Computed values

Q: What does r²SCAN give for monoclinic NiPdPt4Ge3 (nickel palladium platinum germanide) (Pm, #6) (remark: doubtful: it includes the strain energy of another functional's geometry)?
A: The mixing energy relative to Pd2Pt4Ge3 and Ni2Pt4Ge3 in the Amm2 structure is 3.096 meV per atom.